According to r²SCAN+rVV10, a VN(001)/P4mm-PbTiO3(001)/VN(001) capacitor under short-circuit boundary conditions (17 cation planes thick, ending in PbO, rock-salt VN strained to fit the film, abrupt single-domain model, at the interface that the polarization points away from) (remark: not checked against measurements; the electrode is strained by up to 5.3%) has an O(film)–V(electrode) contacts per unit interface area of 6.6 per nm², a length of the shortest contact between oxygen in the film and vanadium in the electrode of 1.73 Å, an average length of interfacial contacts between O atoms of the film and V atoms of the electrode of 1.73 Å, a Pb(film)–V(electrode) contacts per unit interface area of 6.6 per nm², a length of the shortest contact between lead in the film and vanadium in the electrode of 3.16 Å and an average length of interfacial contacts between Pb atoms of the film and V atoms of the electrode of 3.16 Å. At the r²SCAN+rVV10 level, a polar o-phase (Pca21) HfO2(001) capacitor with VO2-terminated SrVO3(001) top and bottom electrodes shorted together (8 cation planes thick, cubic perovskite SrVO3 strained to fit the film, abrupt single-domain model, polarization counted from cubic fluorite, at the interface that the polarization points away from) (remark: not checked against measurements; the electrode is strained by up to 7.2%; an electrode reconstructed) shows an O(film)–V(electrode) contacts per unit interface area of 7.6 per nm², a length of the shortest contact between oxygen in the film and vanadium in the electrode of 1.87 Å, an average length of interfacial contacts between O atoms of the film and V atoms of the electrode of 1.87 Å, a Hf(film)–O(electrode) contacts per unit interface area of 3.8 per nm², a length of the shortest contact between hafnium in the film and oxygen in the electrode of 2.11 Å and a mean contact distance d(Hf_film–O_electrode) of 2.11 Å. According to r²SCAN+rVV10, a tetragonal PbTiO3(001) thin film (space group P4mm) with vanadium (001) top and bottom electrodes shorted together (16 cation planes thick, ending in TiO2 below and PbO above, bcc V strained to fit the film, abrupt single-domain model, polarized away from the top interface, at the interface that the polarization points away from) (remark: not checked against measurements; the electrode is strained by up to 7.9%) has an O(film)–V(electrode) contacts per unit interface area of 6.6 per nm², a length of the shortest contact between oxygen in the film and vanadium in the electrode of 1.75 Å, an average length of interfacial contacts between O atoms of the film and V atoms of the electrode of 1.75 Å, a Pb(film)–V(electrode) contacts per unit interface area of 33.2 per nm², a length of the shortest contact between lead in the film and vanadium in the electrode of 2.79 Å and an average length of interfacial contacts between Pb atoms of the film and V atoms of the electrode of 3.38 Å. According to r²SCAN+rVV10, a shorted metal-ferroelectric-metal structure of Pca2_1 Hf0.5Zr0.5O2(001) with N-terminated VN(111) as top and bottom electrodes (8 cation planes thick, ordered alloy, rock-salt VN strained to fit the film, abrupt single-domain model, polarization counted from cubic fluorite, at the interface that the polarization points away from) (remark: not checked against measurements; an electrode reconstructed) has an O(film)–V(electrode) contacts per unit interface area of 7.6 per nm², a length of the shortest contact between oxygen in the film and vanadium in the electrode of 1.77 Å, an average length of interfacial contacts between O atoms of the film and V atoms of the electrode of 2.01 Å, a Zr(film)–N(electrode) contacts per unit interface area of 1.3 per nm², a length of the shortest contact between zirconium in the film and nitrogen in the electrode of 2.51 Å and a mean contact distance d(Zr_film–N_electrode) of 2.51 Å. At the r²SCAN+rVV10 level, a tetragonal BaTiO3(001) thin film (space group P4mm) with vanadium (001) top and bottom electrodes shorted together (17 cation planes thick, ending in BaO, bcc V strained to fit the film, abrupt single-domain model, polarity named as it started, at the interface that the polarization points away from) (remark: not checked against measurements; the electrode is strained by up to 5.9%; the film lost most of its polarization as it relaxed) shows an O(film)–V(electrode) contacts per unit interface area of 6.4 per nm², a length of the shortest contact between oxygen in the film and vanadium in the electrode of 1.81 Å, an average length of interfacial contacts between O atoms of the film and V atoms of the electrode of 1.81 Å, a Ba(film)–V(electrode) contacts per unit interface area of 31.8 per nm², a length of the shortest contact between barium in the film and vanadium in the electrode of 2.87 Å and an average length of interfacial contacts between Ba atoms of the film and V atoms of the electrode of 3.48 Å. According to r²SCAN+rVV10, a VN(001)/P4mm-KNbO3(001)/VN(001) capacitor under short-circuit boundary conditions (17 cation planes thick, ending in KO, rock-salt VN strained to fit the film, abrupt single-domain model, polarity named as it started, at the interface that the polarization points away from) (remark: not checked against measurements; the film lost most of its polarization as it relaxed) has an O(film)–V(electrode) contacts per unit interface area of 6.3 per nm², a length of the shortest contact between oxygen in the film and vanadium in the electrode of 1.69 Å, an average length of interfacial contacts between O atoms of the film and V atoms of the electrode of 1.69 Å, a K(film)–V(electrode) contacts per unit interface area of 31.7 per nm², a length of the shortest contact between potassium in the film and vanadium in the electrode of 2.99 Å and an average length of interfacial contacts between K atoms of the film and V atoms of the electrode of 3.45 Å.